DFT results

According to r2SCAN, Cu2 Ni1 Zn2 [Cmmm] has a plasma energy ħω_p of 7.35 eV, a root-mean-square Fermi velocity of 10.1 ×10⁵ m/s, an interconnect figure of merit ρλ of 9.55 ×10⁻¹⁶ Ω m², a plasma frequency along the direction where it is lowest of 6.83 eV, a maximum Drude plasma frequency of 8.15 eV and a product of resistivity and electron mean free path along the most favourable axis of 8.38 ×10⁻¹⁶ Ω m².
According to r2SCAN+rVV10, Ba1 Bi4 Mg6 [I4/mmm] has a plasma energy ħω_p of 2.74 eV, a root-mean-square Fermi velocity of 4.33 ×10⁵ m/s, an interconnect figure of merit ρλ of 29.8 ×10⁻¹⁶ Ω m², a plasma frequency along the direction where it is lowest of 2.62 eV, a maximum Drude plasma frequency of 2.95 eV and a product of resistivity and electron mean free path along the most favourable axis of 28.7 ×10⁻¹⁶ Ω m².
At the r2SCAN level, Sc2Rh4Ir2B [I4/mmm] shows a plasma energy ħω_p of 5.27 eV, a root-mean-square Fermi velocity of 5.59 ×10⁵ m/s, an interconnect figure of merit ρλ of 10.1 ×10⁻¹⁶ Ω m², a plasma frequency along the direction where it is lowest of 5.13 eV, a maximum Drude plasma frequency of 5.53 eV and a product of resistivity and electron mean free path along the most favourable axis of 9.51 ×10⁻¹⁶ Ω m².
At the r2SCAN level, Ba2Fe5Ge4 [P-1] shows a plasma energy ħω_p of 1.16 eV, a root-mean-square Fermi velocity of 1.82 ×10⁵ m/s, an interconnect figure of merit ρλ of 71.8 ×10⁻¹⁶ Ω m², a plasma frequency along the direction where it is lowest of 0.75 eV, a maximum Drude plasma frequency of 1.46 eV and a product of resistivity and electron mean free path along the most favourable axis of 48.4 ×10⁻¹⁶ Ω m².
At the r2SCAN level, Ca3 Ge4 Ir4 [I-43m] shows a plasma energy ħω_p of 2.14 eV, a root-mean-square Fermi velocity of 2.27 ×10⁵ m/s and an interconnect figure of merit ρλ of 31.0 ×10⁻¹⁶ Ω m².
According to r2SCAN, Zn3Sn [P-1] has a plasma energy ħω_p of 6.88 eV, a root-mean-square Fermi velocity of 11.4 ×10⁵ m/s, an interconnect figure of merit ρλ of 12.7 ×10⁻¹⁶ Ω m², a plasma frequency along the direction where it is lowest of 5.52 eV, a maximum Drude plasma frequency of 8.31 eV and a product of resistivity and electron mean free path along the most favourable axis of 9.17 ×10⁻¹⁶ Ω m².
At the r2SCAN level, Mo3 Ta1 V2 [P4/mmm] shows a plasma energy ħω_p of 7.29 eV, a root-mean-square Fermi velocity of 7.03 ×10⁵ m/s, an interconnect figure of merit ρλ of 6.95 ×10⁻¹⁶ Ω m², a plasma frequency along the direction where it is lowest of 6.58 eV, a maximum Drude plasma frequency of 7.62 eV and a product of resistivity and electron mean free path along the most favourable axis of 6.42 ×10⁻¹⁶ Ω m².
At the r2SCAN level, BiCuS [Pnma] shows a plasma energy ħω_p of 0.30 eV, a root-mean-square Fermi velocity of 2.04 ×10⁵ m/s, a plasma frequency along the direction where it is lowest of 0.22 eV, a maximum Drude plasma frequency of 0.36 eV and a product of resistivity and electron mean free path along the most favourable axis of 858 ×10⁻¹⁶ Ω m².
At the r2SCAN level, Al4 Ni1 Pd1 Y2 [Amm2] shows a plasma energy ħω_p of 3.78 eV, a root-mean-square Fermi velocity of 5.13 ×10⁵ m/s, an interconnect figure of merit ρλ of 18.9 ×10⁻¹⁶ Ω m², a plasma frequency along the direction where it is lowest of 2.70 eV, a maximum Drude plasma frequency of 4.72 eV and a product of resistivity and electron mean free path along the most favourable axis of 12.3 ×10⁻¹⁶ Ω m².
At the r2SCAN level, YNiP2 [I-4m2] shows a plasma energy ħω_p of 4.49 eV, a root-mean-square Fermi velocity of 6.38 ×10⁵ m/s, an interconnect figure of merit ρλ of 16.0 ×10⁻¹⁶ Ω m², a plasma frequency along the direction where it is lowest of 4.44 eV, a maximum Drude plasma frequency of 4.59 eV and a product of resistivity and electron mean free path along the most favourable axis of 13.9 ×10⁻¹⁶ Ω m².
At the r2SCAN level, Y6C2O3N [C2/m] shows a plasma energy ħω_p of 3.68 eV, a root-mean-square Fermi velocity of 7.36 ×10⁵ m/s, an interconnect figure of merit ρλ of 27.1 ×10⁻¹⁶ Ω m², a plasma frequency along the direction where it is lowest of 3.56 eV, a maximum Drude plasma frequency of 3.86 eV and a product of resistivity and electron mean free path along the most favourable axis of 24.4 ×10⁻¹⁶ Ω m².
At the r2SCAN level, ε-ZrH₂ shows a plasma energy ħω_p of 3.79 eV, a root-mean-square Fermi velocity of 5.35 ×10⁵ m/s, an interconnect figure of merit ρλ of 19.3 ×10⁻¹⁶ Ω m², a plasma frequency along the direction where it is lowest of 3.76 eV, a maximum Drude plasma frequency of 3.85 eV and a product of resistivity and electron mean free path along the most favourable axis of 18.4 ×10⁻¹⁶ Ω m².
According to r2SCAN, Fe1 Ir9 Ru2 [P4/mmm] has a plasma energy ħω_p of 4.94 eV, a root-mean-square Fermi velocity of 4.11 ×10⁵ m/s, an interconnect figure of merit ρλ of 9.29 ×10⁻¹⁶ Ω m², a plasma frequency along the direction where it is lowest of 4.03 eV, a maximum Drude plasma frequency of 5.33 eV and a product of resistivity and electron mean free path along the most favourable axis of 8.20 ×10⁻¹⁶ Ω m².
At the r2SCAN level, CaLaInGa [F-43m] shows a plasma energy ħω_p of 4.82 eV, a root-mean-square Fermi velocity of 6.36 ×10⁵ m/s and an interconnect figure of merit ρλ of 14.1 ×10⁻¹⁶ Ω m².
At the r2SCAN level, C4 Cu1 Sc6 [Cmcm] shows a plasma energy ħω_p of 1.91 eV, a root-mean-square Fermi velocity of 2.74 ×10⁵ m/s, an interconnect figure of merit ρλ of 42.2 ×10⁻¹⁶ Ω m², a plasma frequency along the direction where it is lowest of 0.86 eV, a maximum Drude plasma frequency of 3.05 eV and a product of resistivity and electron mean free path along the most favourable axis of 18.0 ×10⁻¹⁶ Ω m².
According to r2SCAN, Ge4 La1 Pd6 [P-6m2] has a plasma energy ħω_p of 3.40 eV, a root-mean-square Fermi velocity of 3.84 ×10⁵ m/s, an interconnect figure of merit ρλ of 18.5 ×10⁻¹⁶ Ω m², a plasma frequency along the direction where it is lowest of 3.15 eV, a maximum Drude plasma frequency of 3.86 eV and a product of resistivity and electron mean free path along the most favourable axis of 13.6 ×10⁻¹⁶ Ω m².
According to r2SCAN, Ba8PtAg2In [P2/m] has a plasma energy ħω_p of 1.73 eV, a root-mean-square Fermi velocity of 2.51 ×10⁵ m/s, an interconnect figure of merit ρλ of 44.1 ×10⁻¹⁶ Ω m², a plasma frequency along the direction where it is lowest of 1.63 eV, a maximum Drude plasma frequency of 1.86 eV and a product of resistivity and electron mean free path along the most favourable axis of 39.5 ×10⁻¹⁶ Ω m².
At the r2SCAN+rVV10 level, Au1 Bi3 Pd4 Sr2 [P-4m2] shows a plasma energy ħω_p of 4.12 eV, a root-mean-square Fermi velocity of 5.96 ×10⁵ m/s, an interconnect figure of merit ρλ of 18.0 ×10⁻¹⁶ Ω m², a plasma frequency along the direction where it is lowest of 2.79 eV, a maximum Drude plasma frequency of 4.65 eV and a product of resistivity and electron mean free path along the most favourable axis of 14.4 ×10⁻¹⁶ Ω m².
According to r2SCAN, Ga1 Rh2 Ti1 [Fm-3m] has a plasma energy ħω_p of 3.55 eV, a root-mean-square Fermi velocity of 3.05 ×10⁵ m/s and an interconnect figure of merit ρλ of 12.6 ×10⁻¹⁶ Ω m².
According to r2SCAN, Au3 C3 Nb2 Ta4 [C2/c] has a plasma energy ħω_p of 5.05 eV, a root-mean-square Fermi velocity of 5.48 ×10⁵ m/s, an interconnect figure of merit ρλ of 11.1 ×10⁻¹⁶ Ω m², a plasma frequency along the direction where it is lowest of 4.46 eV, a maximum Drude plasma frequency of 5.33 eV and a product of resistivity and electron mean free path along the most favourable axis of 9.91 ×10⁻¹⁶ Ω m².
According to r2SCAN, Mg4Pd5Pt4 [I4/m] has a plasma energy ħω_p of 3.42 eV, a root-mean-square Fermi velocity of 3.72 ×10⁵ m/s, an interconnect figure of merit ρλ of 17.7 ×10⁻¹⁶ Ω m², a plasma frequency along the direction where it is lowest of 3.29 eV, a maximum Drude plasma frequency of 3.66 eV and a product of resistivity and electron mean free path along the most favourable axis of 14.0 ×10⁻¹⁶ Ω m².
According to r2SCAN, Al1 O1 Ti3 [Pm-3m] has a plasma energy ħω_p of 3.38 eV, a root-mean-square Fermi velocity of 2.50 ×10⁵ m/s, an interconnect figure of merit ρλ of 11.6 ×10⁻¹⁶ Ω m² and a spin polarization of the current of 4 %.
At the r2SCAN level, Y2ZrAlN [P4/mmm] shows a plasma energy ħω_p of 3.96 eV, a root-mean-square Fermi velocity of 4.77 ×10⁵ m/s, an interconnect figure of merit ρλ of 15.2 ×10⁻¹⁶ Ω m², a plasma frequency along the direction where it is lowest of 3.80 eV, a maximum Drude plasma frequency of 4.04 eV and a product of resistivity and electron mean free path along the most favourable axis of 14.4 ×10⁻¹⁶ Ω m².
At the r2SCAN level, B1 In1 Ir1 Rh2 [P4/mmm] shows a plasma energy ħω_p of 3.55 eV, a root-mean-square Fermi velocity of 3.32 ×10⁵ m/s, an interconnect figure of merit ρλ of 13.5 ×10⁻¹⁶ Ω m², a plasma frequency along the direction where it is lowest of 3.44 eV, a maximum Drude plasma frequency of 3.77 eV and a product of resistivity and electron mean free path along the most favourable axis of 12.6 ×10⁻¹⁶ Ω m².
According to r2SCAN, Ge1 La2 Pt1 [P2₁/m] has a plasma energy ħω_p of 2.18 eV, a root-mean-square Fermi velocity of 4.04 ×10⁵ m/s, an interconnect figure of merit ρλ of 44.1 ×10⁻¹⁶ Ω m², a plasma frequency along the direction where it is lowest of 1.36 eV, a maximum Drude plasma frequency of 2.62 eV and a product of resistivity and electron mean free path along the most favourable axis of 31.6 ×10⁻¹⁶ Ω m².
At the r2SCAN level, Mg1 Sr6 Zn5 [Cmmm] shows a plasma energy ħω_p of 3.99 eV, a root-mean-square Fermi velocity of 5.06 ×10⁵ m/s, an interconnect figure of merit ρλ of 17.6 ×10⁻¹⁶ Ω m², a plasma frequency along the direction where it is lowest of 3.93 eV, a maximum Drude plasma frequency of 4.07 eV and a product of resistivity and electron mean free path along the most favourable axis of 17.2 ×10⁻¹⁶ Ω m².
At the r2SCAN level, Al2 Ba1 Cu1 [R-3m] shows a plasma energy ħω_p of 4.32 eV, a root-mean-square Fermi velocity of 6.17 ×10⁵ m/s, an interconnect figure of merit ρλ of 18.1 ×10⁻¹⁶ Ω m², a plasma frequency along the direction where it is lowest of 3.09 eV, a maximum Drude plasma frequency of 4.82 eV and a product of resistivity and electron mean free path along the most favourable axis of 15.6 ×10⁻¹⁶ Ω m².
At the r2SCAN level, Ba1 Ca2 Sr2 [P4/mbm] shows a plasma energy ħω_p of 1.46 eV, a root-mean-square Fermi velocity of 2.18 ×10⁵ m/s, an interconnect figure of merit ρλ of 55.5 ×10⁻¹⁶ Ω m², a plasma frequency along the direction where it is lowest of 1.19 eV, a maximum Drude plasma frequency of 1.58 eV and a product of resistivity and electron mean free path along the most favourable axis of 49.2 ×10⁻¹⁶ Ω m².
At the r2SCAN level, Cu1 Pt2 Zn4 [P2₁/c] shows a plasma energy ħω_p of 5.94 eV, a root-mean-square Fermi velocity of 8.85 ×10⁵ m/s, an interconnect figure of merit ρλ of 13.2 ×10⁻¹⁶ Ω m², a plasma frequency along the direction where it is lowest of 4.58 eV, a maximum Drude plasma frequency of 6.63 eV and a product of resistivity and electron mean free path along the most favourable axis of 10.6 ×10⁻¹⁶ Ω m².
According to r2SCAN, As4 P1 S3 Y8 [R-3m] has a plasma energy ħω_p of 4.61 eV, a root-mean-square Fermi velocity of 8.58 ×10⁵ m/s, an interconnect figure of merit ρλ of 20.2 ×10⁻¹⁶ Ω m², a plasma frequency along the direction where it is lowest of 4.59 eV, a maximum Drude plasma frequency of 4.66 eV and a product of resistivity and electron mean free path along the most favourable axis of 20.1 ×10⁻¹⁶ Ω m².
At the r2SCAN level, Co3 Pd5 [Cmmm] shows a plasma energy ħω_p of 5.67 eV, a root-mean-square Fermi velocity of 5.20 ×10⁵ m/s, an interconnect figure of merit ρλ of 10.6 ×10⁻¹⁶ Ω m², a plasma frequency along the direction where it is lowest of 5.56 eV, a maximum Drude plasma frequency of 5.81 eV and a product of resistivity and electron mean free path along the most favourable axis of 9.55 ×10⁻¹⁶ Ω m².
At the r2SCAN level, As1 Co1 V1 [F-43m] shows a plasma energy ħω_p of 2.34 eV, a root-mean-square Fermi velocity of 1.95 ×10⁵ m/s, an interconnect figure of merit ρλ of 18.7 ×10⁻¹⁶ Ω m² and a spin polarization of the current of 100 %.